Calculated properties

## IrSi4Ta3 (#6)
MACE-MPA-0 (machine-learned potential) results
remark: doubtful: it relaxed to a cell whose proportions differ from the given one's by over 8%
bulk elastic modulus: 182 GPa

## Ba2NbO6Sc (#123)
PBEsol results
formation energy from the elements: -3.16 eV atom⁻¹

## CuPt-ordered AsGa2Sb, biaxially strained by -1.5% in the (0001) plane
LDA results
N(E) within ~0.2 eV of EF: 0.021 states/eV per atom
energy difference ΔE with respect to the unstrained lattice: 5.084 meV atom⁻¹
mean biaxial stress (tension positive): -2.241 GPa

## 2H-GeSi
GFN1-xTB (tight binding) results
GH: 38.04 GPa
Young's modulus E in the Hill approximation: 97.74 GPa
total energy with respect to the Imm2 structure: 25.35 meV atom⁻¹
ν_VRH: 0.285
empirical Vickers hardness estimate: 5.744 GPa